transition-state theory on r²SCAN+rVV10 (no better than guessing on published processes) predicts that the initial uptake of bis(ethylcyclopentadienyl)ruthenium with no inhibitor on Ru(0001), with a full layer of H in fcc hollows versus methylated amorphous SiO2 (a model of SiOCH), with 2.8 Si-CH3 and 1.4 OH per nm² (precursor at 10 Pa) (remark: this method missed its lab check on sticking probabilities; first steps on ideal surfaces, not a film's selectivity; one patch of a glass that a learned potential made; the limits are for a further step that takes 1 s or no time; the slab may have a lower form; this approach missed its lab check on selectivity; uptake on H-covered Ru may be too high; uptake on SiOCH may be too high) has a lower limit of log10 of the uptake rate on H-covered Ru over that on SiOCH (150 °C) of 5.6 and a upper limit of log10 of the uptake rate on H-covered Ru over that on SiOCH (150 °C) of 9.5.